BaSrGa2 in #38
functional: linear response in LDA
max. Stoner factor: 0.73

Ta2Nb in Fmmm
functional: linear response in LDA
max. Stoner factor: 0.42

Ti2RuIr in Fm-3m
functional: linear response in LDA
max. Stoner factor: 0.53

Zn8Al in R-3m
functional: linear response in LDA
max. Stoner factor: 0.23